We ran PBEsol on ordered Ta$_{0.2}$Nb$_{0.8}$Ru (P4/m) and found that its frequency of the lowest Γ-point optical mode (negative values denote imaginary frequencies) is 65.06 1/cm.